| formula | space group | system | functional | result |
|---|---|---|---|---|
| Ni | Fm-3m | interstitial Br, ferromagnetic, another low site, Br next to 7 Ni, 1.52 Å from the nearest ideal Ni site | RPBE | smallest ħω of the three localized Br modes in a rigid host lattice 27 meV; energy quantum of the second-highest of the three localised bromine vibrations with the host held fixed 30 meV; highest Br vibrational frequency ħω in the rigid-lattice approximation 31 meV |
| Ta2N | P-31m, no. 162 | Br hopping between interstitial positions, highest-energy transition state of (001) in-plane migration, Br with 6 Ta and 4 N neighbors | r2SCAN meta-GGA | lower Br vibrational frequency ħω normal to the jump path in a rigid host lattice 34 meV; upper local-mode energy ħω_⊥ of bromine transverse to the path (frozen host) 39 meV |
| TaC | Fm-3m, no. 225 | Br_i center, lowest-energy Br defect, Br replaces C by kick-out, CN = 6 C + 6 Ta, off-lattice displacement of host C | r2SCAN meta-GGA | smallest ħω of the three localized Br modes in a rigid host lattice 29 meV; energy quantum of the second-highest of the three localised bromine vibrations with the host held fixed 31 meV; highest Br vibrational frequency ħω in the rigid-lattice approximation 33 meV |